First-principles data

mercury zinc sulfide HgZn₂S₃ (Imm2) by PET-MAD-S 1.6 (machine-learned potential) -> ΔEf -0.75 eV per atom
scandium indium gallium carbide Sc₄InGaC₂ (P-6m2) by r2SCAN-L -> cell volume per atom 17.9 Å³ per atom
intermetallic Ti₄MoIr₃ (P4/mmm) by SevenNet-l3i5 (machine-learned potential) -> lowest optical phonon frequency at Γ (imaginary shown as negative) 58.98 cm⁻¹
ZrPt2In (Fm-3m) by SevenNet-0 (machine-learned potential) -> ΔEf -0.81 eV per atom